Computed values

hybrid DFT (HSE06) gives an O vacancy occupied by a single H atom in a-SnO2 (average over sites) (remark: a learned potential made the glass; not checked against measurements; in r2SCAN it would probably ionise first at some sites) a lowest single-hop barrier from metal-bound H to hydroxyl, charge state +1 of 0.85 eV and a ΔE‡ of the lowest-barrier H hop among metals, defect charge +1 of 1.58 eV.